When RuCoAl2 (Fm-3m) is calculated with PW91, the V/N is 12.7 Å^3/atom.
We ran vdW-DF-cx on ordered PbTe0.5Se0.5 (Pmc2_1) (remark: doubtful: it includes the strain energy of another functional's geometry) and found that its E_f is -0.43 eV per atom.
We ran DFT (r2SCAN) on HfTa2Nb2N5 (I4mm) (biaxially strained by +0.75% in the (001) plane) (remark: doubtful) and found that its DOS within ~0.2 eV of E_F is 0.348 states/eV per atom.
We ran DFT-PBEsol on Ge3N2O3 (Cmc2_1) and found that its a is 3.558 Å, its lattice parameter b is 9.806 Å, its c is 9.961 Å, its density is 5.617 g/cm^3 and its mean NN distance is 1.867 Å.
We ran SevenNet-l3i5 (machine-learned potential) on Ti3Sn (Pm-3m) (uniaxial strain ε = -1.5% along [001]) (remark: without LO-TO splitting) and found that its highest Γ-point phonon frequency is 190 cm⁻¹.
We ran PET-MAD-S 1.6 (machine-learned potential) on α-sodium disulfide (uniaxial strain ε = +1% along [11-20]) and found that its E_strain is 0.311 meV per atom and its uniaxial stress (tension positive) is 0.452 GPa.
We ran DFT-PBEsol on Ga2AlN3 (Cm) (remark: doubtful: it includes the strain energy of another functional's geometry) and found that its E_f is -0.82 eV per atom.
We ran DFT-PBEsol on α-lanthanum metaborate (+2.4% biaxial (001) strain at constant perpendicular cell length) and found that its mean NN distance is 1.495 Å, its shortest O nearest-neighbour distance is 1.346 Å and its d_max from O to its first coordination shell is 1.494 Å.
When NbW4 (Fmmm) is calculated with PET-OMat-S (machine-learned potential), the E_f is -0.03 eV per atom.
We ran PET-OMAD-S (machine-learned potential) on Ta2NbN3 (P-6) (+0.5% biaxial strain in the (10-10) plane) and found that its V/N is 11.3 Å^3/atom.
We ran DFT-PBEsol on ThPd4Al8 (I4/mmm) (fixed ThCu4Al8 cell) and found that its elastic stiffness coefficient c33 is 362.7 GPa, its elastic stiffness coefficient c44 is 70.06 GPa, its Poisson's ratio (Voigt–Reuss–Hill average) is 0.286, its aggregate compressional wave velocity V_P is 6.293 km/s, its transverse wave speed c_T in a polycrystalline solid is 3.445 km/s and its Debye temperature from elastic constants is 460.4 K.
We ran DFT (LDA) on a 2D sheet of GeBiInTe4 (remark: doubtful) and found that its ionisation energy is 5.18 eV.
When ScInAl2As4 (P4/mmm) is calculated with DFT (r2SCAN), the a is 3.836 Å, the c is 10.99 Å, the density is 5.273 g/cm^3 and the mean NN distance is 2.713 Å.
We ran Tersoff (force field) on ordered Ge0.125Si0.875 (P-4m2) (biaxially strained by -2% in the (001) plane) and found that its lowest Γ-point phonon frequency excluding acoustic modes (imaginary reported as negative) is 135.7 cm⁻¹.
We ran DFT (LDA) on La2SbO2 (I4/mmm) (on the lattice of La2BiO2) (remark: doubtful) and found that its DOS within ~0.2 eV of E_F is 0.168 states/eV per atom.
When TaSbO5 (P1) (P1 configuration, 33% heteroatomic pairs) is calculated with WC (remark: doubtful: it includes the strain energy of another functional's geometry), the energy relative to the ordered Pm structure is -25.37 meV per atom.